free-standing (001) slab of monoclinic (P21/c) Hf₀.₅Zr₀.₅O₂ with 6 cation layers, alternating Hf and Zr planes, 1 O per surface per 27 Å² cell replaced by 2 F each / r²SCAN+rVV10 (remark: not checked against measurements) / surface energy (mean of both faces, relative to the crystal and free HF and H2O at 0 K) 0.12 J/m² / energy relative to the bulk monoclinic (P21/c) phase and free HF and H2O at 0 K 34.9 meV per cation / energy of the crystal that it was cut from relative to the bulk monoclinic (P21/c) phase 0.4 meV per cation / energy change from the bare film (per O replaced by 2 F, taking up HF and giving off H2O, negative if favorable) -2.988 eV / magnitude of the difference between its faces' vacuum levels 0.07 eV / change in ionisation energy from the bare film (from the bulk band edge, mean of both faces) 0.00 eV
a free-standing (011) film of 8 cation layers cut from monoclinic (P21/c) HfO2, at +1.5% biaxial strain, bare / r²SCAN+rVV10 (remark: not checked against measurements) / surface energy (mean of both faces, relative to the equally strained crystal) 1.92 J/m² / energy relative to the bulk monoclinic (P21/c) phase without strain 589.7 meV per cation / energy of the equally strained crystal that it was cut from relative to the bulk monoclinic (P21/c) phase without strain 15.8 meV per cation / magnitude of the difference between its faces' vacuum levels 0.00 eV
a free-standing (110) film of 5 cation layers cut from monoclinic (P21/c) ZrO2, bare / r²SCAN+rVV10 (remark: not checked against measurements) / surface energy (mean of both faces) 1.91 J/m² / energy relative to the bulk monoclinic (P21/c) phase 918.5 meV per cation / magnitude of the difference between its faces' vacuum levels 0.03 eV
MoSi2 (space group I4/mmm), (001) surface, outer planes as cut: Si/Mo/Si/Si at depths of 0.0/1.3/2.6/3.9 Å, axes: 3.2 × 3.2 × 7.9 Å / rev-vdW-DF2 (remark: not checked against measurements) / surface energy 2.48 J/m²
free-standing (100)-oriented anatase TiO₂ film (I41/amd, 4 cation layers thick), pristine surface / LDA on r²SCAN+rVV10 geometries (remark: not checked against measurements) / surface energy (mean of both faces) 0.83 J/m² / magnitude of the difference between its faces' vacuum levels 0.00 eV
free-standing (100) film of 7 cation layers cut from body-centred tetragonal (P42/mnm) AlN, indices based on a 5.3 × 5.3 × 3.1 Å unit cell, bare surfaces / one-shot HSE06 on r²SCAN+rVV10 orbitals and geometries (remark: not checked against measurements) / surface energy (mean of both faces) 1.67 J/m² / energy relative to the bulk wurtzite (P63mc) phase 309.8 meV per cation / energy of the crystal that it was cut from relative to the bulk wurtzite (P63mc) phase 66.6 meV per cation
free-standing (11-20) film of 4 cation layers cut from hexagonal (P-3m1) La2O3, indices based on a 3.9 × 3.9 × 6.1 Å unit cell, bare surfaces / one-shot HSE06 on r²SCAN+rVV10 orbitals and geometries (remark: not checked against measurements) / surface energy (mean of both faces) 1.02 J/m² / energy relative to the bulk hexagonal (P-3m1) phase 658.6 meV per cation